Simulation summary

| compound | case | theory | r_C–I (breaking bond) [Å] | breaking-bond C-I MBO | forming Ni–C bond length [Å] | MBO of the forming Ni–C bond | forming Ni–I bond length [Å] | MBO of the forming Ni–I bond |
|---|---|---|---|---|---|---|---|---|
| the transition state of the gas-phase oxidative addition Ni(PF3)3 + CH3CH2I → Ni(C2H5)I(PF3)3 | singlet path | ωB97X-D3(BJ) | 2.53 | 0.58 | 2.42 | 0.35 | 2.51 | 0.62 |